| Compound | Space group | System | Functional | Remark | Result |
|---|---|---|---|---|---|
| rhombohedral FeLa2O6Sn (11-20) | R-3, No. 148 | t_film = 11.6 Å | HSE06 hybrid DFT | not the ground state; doubtful | electron affinity 3.09 eV |
| trigonal Hf3PdSb2Zr3 | P31m, No. 157 | neutral Pd(Zr), supercell size: 27 atoms | r2SCAN meta-GGA | - | density of states within about 0.4 eV of the Fermi level 0.692 states/eV per atom |
| cubic TiW3 (110) | Fm-3m, No. 225 | t_film = 4.4 Å | GGA-PBEsol | - | density of states within about 0.2 eV of the Fermi level 1.101 states/eV per atom |
| hexagonal As2BaCa | P-6m2, No. 187 | - | GGA-PBEsol | - | shear modulus (Hill average) 24.56 GPa; Young's modulus (Hill average) 61.95 GPa; elastic constant C11 74.44 GPa; elastic constant C12 33.95 GPa; elastic constant C13 24.70 GPa; elastic constant C33 74.40 GPa |